First-principles data

| formula | symmetry | method | hole eff. mass (directional harmonic avg.) [m_e] | elastic stiffness coefficient c11 [GPa] | elastic stiffness coefficient c12 [GPa] | elastic stiffness coefficient c13 [GPa] | elastic stiffness coefficient c33 [GPa] |
|---|---|---|---|---|---|---|---|
| SbAsO4 | I41/a | DFT (PBEsol) | 1.013 | 204.4 | 165.4 | 97.49 | 185.2 |